First-principles data

MgCd2InPd6Si2 [R3m] | HSE03 (remark: doubtful: the cell and its end members may not have kept one structure) | energy of mixing from MgCdPd3Si and CdInPd3Si in the R3m structure: 0.534 meV/atom